DFT results

At the DFT-r2SCAN level, ZrCo5 in F-43m shows a net moment of 1.28 μB per atom. According to DFT-r2SCAN, VBaCl6 in R-3, #148 has a net moment of 0.12 μB per atom. At the DFT-HSE06 level, NiCuO2 in C2/m, #12 (spins 120° spiral) shows a net moment of 0.00 μB per atom. According to HISS, Mn3Si in Pm-3n (at 2 GPa) has a net moment of 3.11 μB per atom. At the BEEF-vdW level, VSSe in Cm shows a net moment of 0.30 μB per atom. According to HISS, CrCoFe6Pt2Ni6 in Cm has a net moment of 1.57 μB per atom. According to DFT-r2SCAN, FeCoSi in P63/mmc has a net moment of 1.09 μB per atom. According to N12, IrNi3Ag4 in R3m has a net moment of 0.11 μB per atom. At the DFT-PBEsol level, L12 Al3U (+0.75% uniaxial strain along [001]) (remark: not the ground state) shows a net moment of 0.56 μB per atom. At the SCAN+rVV10 level, MnCu5As in P4/mmm shows a net moment of 0.64 μB per atom. At the r2SCAN+D3(BJ) level, PtVTiS6 in Cm, #8 (on the lattice of TiVPtSe6) shows a net moment of 0.11 μB per atom. At the HISS level, RuTiZrBa3O9 in Amm2, #38 shows a net moment of 0.13 μB per atom. According to r2SCAN-L, AuPd3Cr in C2/c, #15 (spins alternating (001) planes) has a net moment of 0.00 μB per atom. According to vdW-DF, stibivanite (Sb2VO5) in C2/c, #15 (spins alternating (001) planes) has a net moment of 0.00 μB per atom. At the DFT (LDA) level, Ni2Si in Fm-3m (on the lattice of Pd2Si) shows a net moment of 0.00 μB per atom. According to HISS, Cu3Ti in Pm-3m, #221 (on the lattice of TiPd3) has a net moment of 0.65 μB per atom. At the DFT (LDA) level, Rb3CrTe4 in I-43m shows a net moment of 0.12 μB per atom. According to v2-sregTM, Mn3B4 in Immm, #71 (at 4 GPa) has a net moment of 0.86 μB per atom. According to mBEEF, α-VSr2O4 in I4/mmm, #139 (+1.5% biaxial strain in the (001) plane, other dimensions held) has a net moment of 0.14 μB per atom. According to DFT-PBEsol, MoPbF6 in R-3m, #166 has a net moment of 0.25 μB per atom. At the DFT (LDA) level, VMo2Se2Te4 in P3m1, #156 (+2% biaxial strain in the (0001) plane) shows a net moment of 0.08 μB per atom. According to HSE03, CsCl-type USb has a net moment of 1.52 μB per atom. According to DFT-r2SCAN, Mn6InGa3Al2 in Cm has a net moment of 1.44 μB per atom. At the MS1 level, Mn2P2O7 in P21/c shows a net moment of 0.91 μB per atom. According to SCAN, KCrOsO6 in P312 has a net moment of 0.33 μB per atom. According to N12, MnTl2F4 in I4/mmm, #139 has a net moment of 0.71 μB per atom. At the WC level, MnRhPdGa in F-43m shows a net moment of 1.10 μB per atom. According to r2SCAN+rVV10, cubic MnKCl3 (-2% biaxial strain in the (111) plane) has a net moment of 0.00 μB per atom. At the DFT-HSE06 level, WFeSr2O6 in Fm-3m, #225 (spins alternating (111) planes) (remark: doubtful: the run may have ended in a false, metastable or unconverged electronic or spin state) shows a net moment of 0.00 μB per atom. According to DFT-HSE06, C6H18Cr2N12 in R-3, #148 (at 1 GPa) has a net moment of 0.16 μB per atom. At the DFT (LDA) level, Cr2NiS4 in C2/m, #12 shows a net moment of 0.60 μB per atom. At the DFT-PBEsol level, Mn2LaSiN in Cmcm, #63 shows a net moment of 0.00 μB per atom.